{"formula": "K₃CeY₂Se₆", "sg": "#12", "xc": "r²SCAN+rVV10", "F_vib(50 K) [meV/atom]": 23, "F_vib(100 K) [meV/atom]": 18, "F_vib(200 K) [meV/atom]": -5, "F_vib(298 K) [meV/atom]": -41, "F_vib(600 K) [meV/atom]": -192, "F_vib(1000 K) [meV/atom]": -453}
{"formula": "Ca₆Si₂O", "sg": "#225", "case": "holes", "xc": "r²SCAN+SOC", "remark": "The undoped crystal's own electrons and holes change the coefficient by 10 μV/K or more up to 10¹⁹ per cm³ at 600 K and up to 10²⁰ at 900 K, and the second set's often at heavier doping and lower temperature too. Those values, of which some even have their sign reversed, hang on the gap, and on giving electrons and holes the same relaxation time. r2SCAN usually makes a gap too narrow. HSE06 gives these bands a gap of 0.73 eV", "maximum PF/τ at 300 K [×10¹⁰ W/(m K² s)]": 29, "maximum PF/τ at 600 K [×10¹⁰ W/(m K² s)]": 36, "maximum PF/τ at 900 K [×10¹⁰ W/(m K² s)]": 40}
{"formula": "AgCdInSe₃", "sg": "#8", "xc": "r²SCAN+rVV10", "average on-site force constant of Ag [N/m]": 51, "average on-site force constant of Cd [N/m]": 88, "average on-site force constant of In [N/m]": 135, "average on-site force constant of Se [N/m]": 118}
{"formula": "cubic Ba2BiTaO6", "sg": "Fm-3m", "case": "holes", "xc": "r²SCAN+SOC", "thermopower at 900 K for a doping level of 1e+18 cm⁻³ [μV K⁻¹]": 640, "thermopower at 900 K for a doping level of 1e+19 cm⁻³ [μV K⁻¹]": 442, "thermopower at 900 K for a doping level of 1e+20 cm⁻³ [μV K⁻¹]": 252, "thermopower at 900 K for a doping level of 1e+21 cm⁻³ [μV K⁻¹]": 106}